First-principles data

[HSE06] SnSi3O8 (Cmmm, No. 65): calculated E_gap = 5.73 eV
[HSE06] cadmium aluminum vanadium oxide (Cd4AlVO8) (P2/m, No. 10): calculated E_gap = 1.47 eV
[HSE06@PBE] GeZrO3 (P4mm, No. 99): calculated E_gap = 2.39 eV
[PBEsol] NiLiSe2S2 (P2/m): calculated E_gap = 0.00 eV
[PBE] skutterudite RhSb3, on the lattice of CoSb3: calculated E_gap = 0.00 eV
[r2SCAN] intermetallic Mg2AgCd (Fm-3m, No. 225), +2% uniaxial strain along [111]: calculated E_gap = 0.00 eV
[GW (G0W0@PBE)] SnSiO4 (Cmmm, No. 65), +1% biaxial strain in the (010) plane: calculated E_gap = 3.80 eV
[HSE06@PBE] potassium tantalum niobium oxide (K2TaNbO6) (Pm, No. 6), -1.5% biaxial strain in the (001) plane: calculated E_gap = 3.68 eV; vs measured: unstrained KTa0.5Nb0.5O3 (alloy): band gap 3.6 eV
[WC] titanium tantalum niobium nitride (TiTa2Nb3N6) (Cm, No. 8), +6.75% shear strain between [001] and [010]: calculated E_gap = 0.00 eV
[r2SCAN] cesium lanthanum bromide (Cs3LaBr6) (Fm-3m, No. 225): calculated E_gap = 4.74 eV
[HSE06] yttrium aluminum nitride (Y3AlN4) (R-3m, No. 166): calculated E_gap = 1.36 eV
[PBE0@PBE] magnesium zinc oxide (Mg3ZnO4) (Pmm2, No. 25): calculated E_gap = 4.40 eV